compound, space group, system, method, remark, result
D023 zirconium trialuminide, #139, -, DFT (r2SCAN), -, nearest neighbours (Al–Al) 2.83 Å; nearest neighbours (Zr–Al) 2.83 Å
ordered Mg0.5Cd0.5Te, #156, -, r2SCAN + spin-orbit coupling, -, valence spin splitting 0.00 meV; conduction spin splitting 19 meV
Au2Sb3, #166, -, r2SCAN+rVV10, -, permittivity at 633 nm (ε1) -37; permittivity at 633 nm (ε2) 23
Ag6Ga5, C2/m, -, DFT (r2SCAN), -, mean Bader charge (Ag) -0.15 e; mean Bader charge (Ga) 0.18 e
CaEu2NbO6, #14, -, DFT (r2SCAN), -, volume 14 Å³ per atom
Cs2Ni2PdS4, #69, -, r2SCAN + spin-orbit coupling, -, valence spin splitting 0.00 meV; valence spin splitting coefficient α 0.00 eV Å; conduction spin splitting 0.00 meV; conduction spin splitting coefficient α 0.00 eV Å
CaYCuTe2S, #63, -, r2SCAN + spin-orbit coupling, -, valence spin splitting 0.00 meV; valence spin splitting coefficient α 0.00 eV Å; conduction spin splitting 0.00 meV; conduction spin splitting coefficient α 0.00 eV Å
TaNiRuIr, #47, -, DFT (r2SCAN), -, mean interband ε2 from 800 to 2500 nm 33
Sr3SnS4, #47, 119Sn Mössbauer spectrum, r2SCAN+rVV10, -, isomer shift against CaSnO3 or SnO2 (Sn) 4.01 mm/s; quadrupole splitting (Sn) 0.19 mm/s; field gradient Vzz (Sn) -2.29 ×10²¹ V/m²; field gradient's asymmetry (Sn) 0.13
RhZn6, Cmmm, -, DFT (r2SCAN), -, nearest neighbours (Rh–Zn) 2.58 Å; nearest neighbours (Zn–Zn) 2.58 Å
Ba2EuReO6, #225, -, hybrid DFT (HSE06), -, calculated least direct gap 0.44 eV
MgAg3Au2, #65, -, DFT (r2SCAN), "metallic, and in good metals electrons carry most of the heat", bulk over shear modulus 3.48; longitudinal sound speed 3.56 km/s; transverse sound speed 1.62 km/s; mean sound speed 1.83 km/s; Debye temperature 210 K; minimum lattice thermal conductivity 0.56 W/(m K)
Mg2AtBr3, #164, -, r2SCAN+rVV10, -, electron density of states mass 0.26 m_e; effective density of conduction states at 300 K 3.4e+18 per cm³; distance to the next conduction band 0.66 eV; hole mass 1.5 m_e; hole density of states mass 6.2 m_e; effective density of valence states at 300 K 3.9e+20 per cm³
La6Mg23Se, #225, -, DFT (r2SCAN), -, states at the Fermi level per eV per atom of its element (La 5d) 1.68; states at the Fermi level per eV per atom of its element (La 4f) 0.11; states at the Fermi level per eV per atom of its element (Se 4p) 0.037
ZrTi2Sb, #63, -, DFT (r2SCAN), -, mean Bader charge (Zr) 1.19 e; mean Bader charge (Ti) 0.36 e; mean Bader charge (Sb) -1.92 e
Cs4BaCa3F12, Im-3m, -, hybrid DFT (HSE06), -, calculated band gap 8.6 eV
Sc4HfP5, #71, -, DFT (r2SCAN), -, absorption of a small sphere in water (400 to 700 nm) 12 μm²/μm³; absorption of a small sphere in water (700 to 1350 nm) 7.7 μm²/μm³
HfTi4Mn, C2/m, -, DFT (r2SCAN), -, volume 17 Å³ per atom
SrCrF6, #148, -, r2SCAN+U, -, nearest neighbours (Cr–F) 1.83 Å; nearest neighbours (Sr–F) 2.44 Å
C10H10Cl2Cr2N2O6, P21/c, -, r2SCAN+rVV10 shifted to the HSE06 gap, -, refractive index at long wavelengths 1.91; electronic permittivity 3.66; refractive index at 589 nm 1.98; birefringence at long wavelengths 0.202; birefringence at 589 nm 0.221; Abbe number 18
ScGaI4, C2/m, -, r2SCAN + spin-orbit coupling, -, valence spin splitting 0.00 meV; valence spin splitting coefficient α 0.00 eV Å; conduction spin splitting 0.00 meV; conduction spin splitting coefficient α 0.00 eV Å
Ag4Au5Ga, #2, -, DFT (r2SCAN), -, nearest neighbours (Au–Ga) 2.81 Å; nearest neighbours (Ag–Au) 2.85 Å
Rb2PuO2F4, #12, -, r2SCAN+U, -, "sizes of spin moments (with spin-orbit coupling, Pu) 1.53 μB; net spin moment (with spin-orbit coupling) 1.87 μB per formula unit"
Y3Mg2Au3, #193, -, DFT (r2SCAN), -, colour CIELAB (L*) 82; colour CIELAB (a*) 1; colour CIELAB (b*) 12; colour CIELAB (C*) 12
CrFe2Ir, I-4m2, -, DFT (r2SCAN), -, field gradient Vzz (Cr) -2.17 ×10²¹ V/m²; field gradient's asymmetry (Cr) 0.00; quadrupole coupling size (Cr) 7.85 MHz; highest NQR line (Cr) 3.93 MHz
Sr2Rh2Si, #15, -, DFT (r2SCAN), -, elastic constant (C11) 72.0 GPa; elastic constant (C12) 41.6 GPa; elastic constant (C13) 46.6 GPa; elastic constant (C22) 90.8 GPa; elastic constant (C23) 46.3 GPa; elastic constant (C33) 122 GPa
YNi4Au, #216, -, DFT (r2SCAN), -, bulk modulus 160 GPa
Cu3MgFe4O12, #204, -, hybrid DFT (HSE06), -, calculated band gap 0.0 eV
Sc4Ni2Ir, #166, -, DFT (r2SCAN), -, "electrons per atom (filled shells, Sc 3d) 1.9; band centre from the Fermi level (filled shells, Sc 3d) -2.02 eV; electrons per atom (filled shells, Ni 3d) 8.9; band centre from the Fermi level (filled shells, Ni 3d) -2.08 eV; electrons per atom (filled shells, Ir 5d) 8.1; band centre from the Fermi level (filled shells, Ir 5d) -3.08 eV"
MgZrCu, #107, -, DFT (r2SCAN), -, volume 19 Å³ per atom
Tm3Ir, Pnma, -, DFT (r2SCAN), -, shear modulus 27.2 GPa; Young's modulus 72.4 GPa; Poisson ratio 0.33; density 11.5 g/cm³; hydrostatic bulk modulus 71.2 GPa; universal anisotropy index 0.58
NiP2Se6, #5, -, r2SCAN+rVV10, -, "electrons per atom (filled shells, Ni 3d) 8.6; band centre from the valence band top (filled shells, Ni 3d) -2.66 eV; electrons per atom (filled shells, P 3p) 3.1; electrons per atom (filled shells, Se 4p) 4.3; band centre from the valence band top (filled shells, Se 4p) -2.75 eV"